Calculated properties

* Sn6Pb2Se5S3 (Cm): r2SCAN+rVV10 nearest-neighbor distance averaged over S atoms 2.630 Å, nearest-neighbor distance averaged over Se atoms 2.727 Å